DFT results

At the HSEsol level, Fe3PtNi2 (Pmma) shows a total magnetic moment per atom of 1.85 μ_B/atom. According to r2SCANh, Hf4TiS5Se5 (P3m1) (+2% (0001) biaxial strain) has a calculated Eg (direct) of 0.943 eV. At the HSE level, Nb3MoCu2Al6 (P3m1) ([11-20]–[0001] shear strain: +4.5%) shows a calculated bandgap of 0.00 eV. At the MACE-MPA-0 (machine-learned potential) level, UFe2P2 (P4/nmm) (+1% (001) biaxial strain) shows an energy difference ΔE with respect to the unstrained lattice of 2.123 meV per atom and a direction-averaged in-plane stress σip (positive for tension) of 2.465 GPa. At the TASK level, Cs3SO4H (P-43m) shows a hole eff. mass (directional harmonic avg.) of 0.707 m_0. At the GGA-PBEsol level, HfZrTi2V2Ru2 (P-4m2) (lattice fixed to that of HfZrTi2Mn2Ru2) shows a density of states N(E) averaged over approximately EF ± 0.2 eV of 1.260 states/eV per atom, a spin polarization near the Fermi level of -21.91 %, a Voigt–Reuss–Hill shear modulus of 72.07 GPa, a Young's modulus (Voigt–Reuss–Hill average) of 192.0 GPa, an elastic stiffness constant C11 of 282.8 GPa and an elastic stiffness constant C12 of 155.2 GPa. According to r²SCAN, CoPt2Ni3Si6 (P4mm) (under uniaxial strain of +1% in the [110] direction) has a cell length a of 3.261 Å, a c-axis length of 14.20 Å, a crystallographic density Dx of 8.730 g/cc, a ⟨dNN⟩ of 2.317 Å, a shortest bond length from Co to its first coordination sphere of 2.218 Å and a distance from Co to its farthest first-shell neighbor of 2.458 Å. According to SevenNet-l3i5 (machine-learned potential), Ta2MoWSi2C6 (Cm) (+1.2% (001) biaxial strain) has a V/N of 13.0 Å^3/atom. According to HSE, Ti6CO2 (P-31m) has an elastic stiffness constant C33 of 360.6 GPa, an elastic stiffness constant C44 of 31.89 GPa, a VRH Poisson's ratio of 0.362, an isotropic aggregate VP of 7.611 km s⁻¹, a transverse acoustic velocity vT in polycrystalline form of 3.542 km s⁻¹ and a θD^el of 516.2 K. According to DD-r2SCANH, CAl4Cl6O (R3m) has a calculated bandgap of 4.72 eV. According to r²SCAN, Cr2Rh2CoNi (Pm) (remark: doubtful: a missing or small moment may come from starting with too little spin, or none) has a formation energy from the elements of 0.13 eV/atom. According to r²SCAN, TaNbCo2 (P2_1/m) has a V/N of 14.1 Å^3/atom. According to r²SCAN, NiBiNO (P4/nmm) has a calculated bandgap of 0.00 eV. At the DFT-LDA level, CBrN (P4/nmm) (at 0.5 GPa) shows a V/N of 19.6 Å^3/atom. According to GGA-PBEsol, PbHg2SSe2 (Cmc2_1) has a lowest zone-centre optic mode frequency (negative when imaginary) of 16.83 cm⁻¹, an ε∞ (isotropic average) of 9.313 and a long-wavelength index of refraction (isotropic average) of 3.052. At the HSE level, Li3AsO4 (P-43n) (-1.5% (001) biaxial strain) shows a crystallographic density Dx of 3.306 g/cc, a ⟨dNN⟩ of 1.813 Å, a shortest bond length from As to its first coordination sphere of 1.694 Å, a distance from As to its farthest first-shell neighbor of 1.694 Å and a lattice strain Δd/d0 of the (001) planes of 0.900 %. Measurements on unstrained Li3AsO4 (orthorhombic, Pnma) find a density of 3.07 g/cm³.